DFT results

Formula & Space group & Case & Method & Result \\
\hline
ReMo$_3$S$_6$Te$_2$ & No. 1 & - & r2SCAN+D3(BJ)-ATM+SOC & density of states within about 0.4 eV of the Fermi energy 0.236 states/eV per atom \\
FrLiZnSe2 & I-4m2 & - & PET-MAD-S 1.6 (machine-learned potential) & volume per atom 27.4 Å3/atom \\
(001)-oriented NiRuGeSi surface & No. 4 & film 4.6 angstroms in thickness & DFT (PBEsol) & E$_{vac}$ − E$_F$ 4.57 eV \\
VNb$_3$O$_8$ & No. 12 & - & SevenNet-0 (machine-learned potential) & Hill-averaged shear modulus G$_H$ 22.37 GPa; polycrystalline Young's modulus (Hill) 59.74 GPa; frequency of the highest optical mode at Γ in the computed cell 792.9 cm⁻¹; Voigt-Reuss-Hill Poisson ratio ν$_{VRH}$ 0.335; longitudinal wave velocity of the polycrystalline aggregate 4.560 km s⁻¹; transverse sound velocity v$_t$ of the polycrystalline aggregate 2.271 km s⁻¹ \\
Mo2AsS2 & P21/m & (010) surface, 4.7 Å film & hybrid DFT (HSE06) & calculated bandgap energy 0.00 eV \\
(10-10)-oriented Ga$_3$RhY$_3$Si$_2$ surface & No. 189 & film 11.8 angstroms in thickness & DFT (r2SCAN) & E$_{vac}$ − E$_F$ 3.08 eV \\
(100)-oriented Sn$_2$Cu surface & No. 62 & film 8.0 angstroms in thickness & hybrid DFT (HSE06) & E$_{vac}$ − E$_F$ 4.21 eV \\
(001)-oriented MgCaGe surface & No. 62 & film 16.6 angstroms in thickness & hybrid DFT (HSE06) & calculated min. direct gap 0.392 eV \\